Calculated properties

We ran PET-OMat-S (machine-learned potential) on ZrNiSi (P63mc) and found that its arithmetic mean of the Voigt and Reuss shear moduli is 90.96 GPa, its VRH Young's modulus is 227.0 GPa, its C11 is 271.0 GPa, its C12 is 100.4 GPa, its C13 is 98.14 GPa and its C33 is 222.3 GPa.
We ran PET-OMat-S+D3(BJ) (machine-learned potential) on MgZn7S5Se3 (P3m1) and found that its arithmetic mean of the Voigt and Reuss shear moduli is 28.26 GPa, its VRH Young's modulus is 74.49 GPa, its C11 is 109.0 GPa, its C12 is 51.95 GPa, its C13 is 41.12 GPa and its C33 is 127.6 GPa.
When Rb2GaScO4 (P2/m) is calculated with DFT (PBEsol), the arithmetic mean of the Voigt and Reuss shear moduli is 56.89 GPa, the VRH Young's modulus is 145.2 GPa, the ν$_{H}$ is 0.276, the v$_{L}$ (polycrystal) is 5.895 km/s and the polycrystalline shear wave velocity is 3.278 km/s.
We ran DFT (PBEsol) on Cd$_{5}$Ag (P-6m2) and found that its arithmetic mean of the Voigt and Reuss shear moduli is 19.83 GPa, its VRH Young's modulus is 54.45 GPa, its C11 is 87.25 GPa, its C12 is 57.42 GPa, its C13 is 64.50 GPa and its C33 is 99.74 GPa.
When Te$_{5}$Se (P1) is calculated with PET-OMAD-S (machine-learned potential), the arithmetic mean of the Voigt and Reuss shear moduli is 12.06 GPa, the VRH Young's modulus is 31.47 GPa, the highest phonon frequency at q = 0 for the cell used in the calculation is 144.1 cm-1, the enthalpy of mixing ΔH$_{mix}$ with respect to pure P3121 tellurium and P3121 selenium is -3.900 meV per atom, the ν$_{H}$ is 0.305 and the v$_{L}$ (polycrystal) is 2.557 km/s.
When ordered Ti$_{4}$Zn$_{0.5}$Cd$_{0.5}$ (Cmmm) is calculated with PET-MAD-S 1.6 (machine-learned potential), the arithmetic mean of the Voigt and Reuss shear moduli is 37.44 GPa, the VRH Young's modulus is 99.67 GPa, the highest phonon frequency at q = 0 for the cell used in the calculation is 241.9 cm-1, the enthalpy of mixing ΔH$_{mix}$ from the I4/mmm end members Ti$_{4}$Zn and Ti$_{4}$Cd is 16.61 meV per atom, the ν$_{H}$ is 0.331 and the v$_{L}$ (polycrystal) is 5.259 km/s.
We ran DFT (PBEsol) on KBaSrO6I (R3) and found that its arithmetic mean of the Voigt and Reuss shear moduli is 22.22 GPa, its VRH Young's modulus is 57.51 GPa, its C11 is 73.89 GPa, its C12 is 20.35 GPa and its C13 is 36.04 GPa.
We ran PET-MAD-S 1.6 (machine-learned potential) on Fr2ZnF5 (P4/mmm) and found that its arithmetic mean of the Voigt and Reuss shear moduli is 20.62 GPa, its VRH Young's modulus is 52.60 GPa, its C11 is 64.69 GPa, its C12 is 15.66 GPa, its C13 is 28.68 GPa and its C33 is 83.41 GPa.